* orthorhombic BaCaZnP₂ (Cmc2₁, no. 36): HSE06 with spin–orbit coupling S (undoped, 600 K) -268 uV/K, S (undoped, 900 K) -184 uV/K
* monoclinic Ag₂Cr₂O₇ (silver dichromate) (C2/m, no. 12): r²SCAN specific isochoric heat capacity cv at T = 298 K 0.484 J/(g K)